Formula & Symmetry & Case & Functional & Result \\
\hline
4H-SiC & - & oxygen-titanium pair (O_{i}–Ti_{Si}), 4H polytype, charge +1, spin 1/2, on the quasi-cubic site of Si, about Cs symmetry, nucleus: Ti with 1 O at 1.93 Å and 5 C at 1.97 to 2.83 Å, part of the defect, 2.35 Å from the atom with the most spin & r2SCAN on HSE06 geometries & Voronoi spin population of the atom 0.130 electrons \\
monoclinic HfO2 & P21/c & Sn on Hf's site next to interstitial N, charge +2, spin 1/2, about C1 symmetry, nucleus: Sn with 6 O at 2.03 to 2.29 Å, part of the defect, 3.3 Å from the atom with the most spin & hybrid DFT (HSE06) & Voronoi spin population of the atom 0.004 electrons; spin-up minus spin-down s occupation in the atom's PAW sphere 0.001 electrons; integrated p spin density inside the atomic PAW sphere 0.001 electrons; d-orbital spin population in the atom's PAW sphere 0.002 electrons; atomic f spin population ρ_f (PAW sphere) 0.001 electrons \\